Ag1 Pd5 S1 (P4/mmm) was studied in DFT (r2SCAN), where its CIELAB lightness L* equals 79, its redness (a*) equals 1, its yellowness (b*) equals 1 and its chroma C* equals 1. Ag1 Cl6 Rb1 Sn1 (P-31c) was studied in r2SCAN+rVV10, where its ΔEf equals -1.36 eV atom⁻¹.